Relaxed structures from a DFT study of the gas-phase protolysis TiF4 + CH3C(O)OH → Ti(CH3C(O)O)F3 + HF

They can include metastable forms and fragments. Learned potentials proposed many of the starting structures.

A free molecule (2 C, 3 F, 3 H, 2 O and 1 Ti atoms, singlet), relaxed in ωB97X-D3(BJ):
11
pbc="F F F"
Ti 1.756 0.67 0.074
C -1.909 -0.713 -0.091
H -2.58 0.097 0.233
H -2.063 -1.609 0.521
H -2.132 -0.924 -1.147
C -0.497 -0.241 0.015
O 0.388 -0.829 0.69
O -0.113 0.826 -0.604
F 2.135 1.087 1.725
F 2.173 2.138 -0.788
F 2.84 -0.502 -0.628

The reactants' complex (2 C, 4 F, 4 H, 2 O and 1 Ti atoms, singlet), relaxed in ωB97X-D3(BJ):
13
pbc="F F F"
Ti 0.58 -1.947 0.951
F 0.271 -1.267 2.537
F -0.813 -2.133 -0.202
F 0.64 -3.641 1.396
F 2.2 -1.784 0.303
C -0.125 2.284 -0.646
H -1.098 2.794 -0.616
H 0.556 2.69 0.11
H 0.304 2.437 -1.649
C -0.31 0.813 -0.433
O 0.413 0.158 0.317
O -1.295 0.282 -1.127
H -1.322 -0.687 -0.94
